type-I clathrate K<sub>4</sub>Si<sub>23</sub>; r²SCAN (remark: metallic, and in good metals electrons carry most of the heat); Pugh's ratio B/G: 1.34; longitudinal elastic wave velocity (v<sub>l</sub>): 8.10 km s⁻¹; shear sound velocity: 4.96 km s⁻¹; mean sound speed: 5.47 km s⁻¹; Debye temp.: 598 K; minimum phonon thermal conductivity: 1.4 W/(m K); vs observed: Debye temperature = 577 K (type-I clathrate)